Simulation summary

Compound, Space group, Method, Remark, Net moment [μB per atom]
Li₂AgTaTe₄, P2/m, DFT (r2SCAN), -, 0.00
AlHfNbO₆, P4₂nm, SCAN, -, 0.00
AlCr(BO3)2, R-3, DFT (r2SCAN), the magnetic order is undecided, 0.30
Sr₂Pb, Pnma, DFT (r2SCAN), -, 0.00